First-principles data

1. CrB-type zirconium monosilicide, +3% (010) biaxial strain: WC mean density of states in a window of roughly ±0.2 eV centred on E$_{F}$ 0.343 states/eV per atom
2. Au2 Hf1 Mg1 (#123): HSE06 mean density of states in a window of roughly ±0.2 eV centred on E$_{F}$ 0.545 states/eV per atom, mean Fermi speed 6.744 10⁵ m/s
3. Cl1 K3 O4 (#139): HSEsol mean density of states in a window of roughly ±0.2 eV centred on E$_{F}$ 1.079 states/eV per atom, single-crystal elastic constant C11 37.53 GPa, single-crystal elastic constant C12 22.79 GPa, single-crystal elastic constant C13 6.68 GPa, single-crystal elastic constant C33 62.93 GPa, single-crystal elastic constant C44 -7.41 GPa
4. Mo1 Si6 W2 (#69): optB88-vdW mean density of states in a window of roughly ±0.2 eV centred on E$_{F}$ 0.076 states/eV per atom